First-principles data

| Crystal | Symmetry | Case | Method | Result |
|---|---|---|---|---|
| Sc2Ti2MoIn | P4/mmm | - | DFT-PBEsol | bulk modulus B 98 GPa |
| La3BiMgSi3O13 | P21 | temperature: 300 | Boltzmann equation in PET-MAD, on a structure that the potential relaxed and DFT didn't | proportion of lattice thermal conductivity due to interband phonon tunnelling at 300 K (Boltzmann transport, machine-learned interatomic potential) 49.74 %; τ_4ph⁻¹/τ_tot⁻¹ for heat-carrying phonons at T = 300 K (machine-learned potential, Boltzmann equation) 9.7 %; Λ50 at 300 K (phonon BTE, MLIP) 8.2 nm; phonon thermal conductivity along a at 300 K from the BTE with MLIP force constants 1.04 W/mK; lattice thermal conductivity κb at 300 K from BTE calculations with an ML potential 1.18 W/mK; c-axis lattice thermal conductivity at 300 K from the Boltzmann transport equation with a machine-learned potential 1.12 W/mK |